DFT results

- GaCuS2 in Cm, (10-10) biaxial strain, ε_∥ = -1%: DFT-PBEsol density of states within about 0.4 eV of the Fermi level 0.176 states/eV per atom
- B2 CoTi in Pm-3m: RPBE (remark: doubtful) density of states within about 0.4 eV of the Fermi level 1.341 states/eV per atom
- C15 Al2Ca in Fd-3m, Zn-on-Al substitution, 1 out of 16: DFT-PBE density of states within about 0.4 eV of the Fermi level 0.526 states/eV per atom
- MoTa2TiSi8 in Pmm2: DFT-PBEsol density of states within about 0.4 eV of the Fermi level 0.453 states/eV per atom
- Zr4HfN5 in Immm: DFT (LDA) density of states within about 0.4 eV of the Fermi level 0.311 states/eV per atom
- SnHfS4 in P-421m: DFT-PBE density of states within about 0.4 eV of the Fermi level 0.226 states/eV per atom
- Al4ZnNi in I422: DFT-PBEsol density of states within about 0.4 eV of the Fermi level 0.343 states/eV per atom
- FeCr4CuS8 in F-43m, P-on-S substitution (next to 3 Cr and 1 Cu), 12.5% P doping: DFT-r2SCAN (remark: not the ground state) density of states within about 0.4 eV of the Fermi level 0.370 states/eV per atom, spin polarisation near the Fermi level -4.70 %, net spin moment of the cell 14.22 μB, largest spin moment on one atom 3.277 μB
- AlIn2P2Sb in P-3m1, neutral vacancy on the Al sublattice, simulation box of 24 atoms: DFT-r2SCAN density of states within about 0.4 eV of the Fermi level 0.360 states/eV per atom
- SnBiPt2 in P-6m2: AM05 density of states within about 0.4 eV of the Fermi level 0.413 states/eV per atom
- W4Ge3Si5 in Pm, neutral antisite Si on the W sublattice (site 1 of 4), simulation box of 24 atoms: DFT-PBEsol density of states within about 0.4 eV of the Fermi level 0.297 states/eV per atom
- Si2CGe in P3m1, Sb-on-Ge substitution, 1 out of 9: DFT-PBEsol density of states within about 0.4 eV of the Fermi level 0.258 states/eV per atom
- GeSi2C2Sn in Cm, Sb-on-Si substitution, 1 out of 10: r2SCAN+D3(BJ)-ATM density of states within about 0.4 eV of the Fermi level 0.226 states/eV per atom
- NiW in P4/mmm, neutral vacancy on the W sublattice, simulation box of 32 atoms: DFT-PBEsol density of states within about 0.4 eV of the Fermi level 0.869 states/eV per atom
- covellite CuS in P63/mmc: DFT (LDA) density of states within about 0.4 eV of the Fermi level 0.325 states/eV per atom
- TaWMoN3 in R3, Bi substituting for Mo, 1 in 4: DFT-PBE density of states within about 0.4 eV of the Fermi level 0.414 states/eV per atom